Calculated properties

Compound	Space group	Theory	Remark	Relative energy E_rel (reference: C2/m structure) [meV atom⁻¹]
orthorhombic perovskite CdO3Sn	-	DFT (PBE)	-	-45.32
Si-I	-	optB86b-vdW	-	-82.91
Mg3ZnO4	P4/mmm	rigid-ion Morse (force field)	-	0.81
FeNi	R-3m	vdW-DF-C09	doubtful: it includes the strain energy of another functional's geometry	31.39
Fe3Mn	P4/mmm	MEAM (force field)	-	-26.58
α-Ga2O3	R-3c	SevenNet-0+D3(BJ) (machine-learned potential)	-	17.16
Se	Pbam	PET-MAD-S 1.6 (machine-learned potential)	doubtful: it includes the strain energy of another functional's geometry	-8.84
ordered PbS0.5Se0.5	R-3m	DFT (PBEsol)	-	-2.24
Ba2BiTaO6	R-3	MACE-MPA-0+D3(BJ) (machine-learned potential)	-	0.31
TiO	Pm-3m	r2SCAN meta-GGA	doubtful: it includes the strain energy of another functional's geometry	83.80
NiPd	R-3m	r2SCAN meta-GGA	doubtful: it includes the strain energy of another functional's geometry	12.90
O3SiZn	Ibam	MACE-MPA-0 (machine-learned potential)	-	-198.3
BiI	Pm-3m	DFT-LDA	doubtful: it includes the strain energy of another functional's geometry	450.4
InNa	R-3m	DFT (PBE)	doubtful	27.23
rutile TiO2	P42/mnm	SevenNet-0 (machine-learned potential)	-	41.30
AlO4Ta	Cmmm	DFT (PBE)	doubtful: it includes the strain energy of another functional's geometry	61.58